Computed values

With r2SCAN+rVV10, we obtain for the etch step (*Ge)2(*GeI)GeI + Br(g) → (*Ge)2GeIBr + *GeI• (Br• breaking the Ge-Ge dimer bond) on germanium (100)-(2×1) with a single iodine on each dimer atom (1.28 nm² cell) (remark: the radical is already chemically bound; without the halogen atom's spin-orbit coupling) a zero-point energy contribution to the adsorption energy prior to reaction of 0.01 eV.

With r2SCAN+rVV10, we obtain for the etch step CHF3(g) → CF2 (near the surface, with no covalent bond to it) + F (on 2 Ga) + H (on 1 O) (CHF3 breaking its C-F bond) on bare β-Ga2O3(010) (1.37 nm² cell) (remark: the surface is metastable, as it has a lower form) a zero-point contribution to the adsorption energy of the reactant of 0.02 eV and a ZPE correction to the reaction energy (separated reactants → product) of -0.07 eV.

With r2SCAN+rVV10, we obtain for the etch step *Cu + *OH + HBr(g) → *Cu-Br + H2O(g) (HBr turning OH into H2O; once the site has reacted with 1 HBr) on bare Cu2O(111) (1.24 nm² cell) (remark: the surface is metastable, as it has a lower form) a zero-point contribution to the adsorption energy of the reactant of 0 eV and a change in zero-point energy from isolated reactants to isolated products of 0.04 eV.

Calculations on the reaction (O)2Al(OiPr)* + H2O → (O)2Al(OH)* + iPrOH (co-reactant's ligand exchange; following O-H* + AlMe2(OiPr) → O-AlMe(OiPr)* + CH4 and then O-H* + O-AlMe(OiPr)* → (O)2Al(OiPr)* + CH4; the grafted Al is bonded to two O, one OH and one Si of the surface) on amorphous SiO2 with 4.1 × 10¹⁴ OH groups/cm² (1.45 nm² cell) with r2SCAN+rVV10 (remark: includes a rearrangement of the surface; one patch of a glass that a learned potential made) yield a zero-point vibrational energy (ZPVE) correction to the adsorption energy prior to reaction of 0.09 eV.

With r2SCAN+rVV10, we obtain for the reaction H2(g) + Cl* → H* + HCl(g) (exchange with a surface group; the molecule's H atom bonds to the surface group's Cl atom, and the rest of the molecule stays on the surface) at a surface In atom on otherwise clean InP(111)A-2×2 (a neighbouring P bears H, 1.80 nm² cell) (remark: that state lies past the path's highest saddle) a ZPE contribution to the adsorption energy of the precursor state before reaction of 0.06 eV.

Calculations on the reaction AlCl3(g) → AlCl2* + Cl* (dissociative adsorption; AlCl2 goes to the Al adatom and Cl to the Al rest atom) at an adatom and the nearest rest atom (bare Al and bare Al) on bare AlN(0001)-2×2 surface with Al adatoms (1.00 nm² cell) with r2SCAN+rVV10 yield a ZPE contribution to the adsorption energy of the precursor state before reaction of 0.01 eV.